We ran r2SCAN molecular dynamics on one impact of a neutral 25 eV Ar atom on initially clean W(110) carrying 14.2 F per square nanometre (incident along the normal, on a line that passes 1.68 Å from F 1.6 Å above the top and 1.37 Å from F 1.3 Å above the top, slab at 0 K, at the moment of the greatest force on the projectile) (remark: one trajectory, not a mean) and found that its F_net on the projectile is 17.4 eV/Å, its d(projectile–nearest W) is 1.99 Å, its vertical distance of the projectile below the host's top atom (negative above it) is -0.95 Å and its instantaneous projectile kinetic energy is 0.97 eV.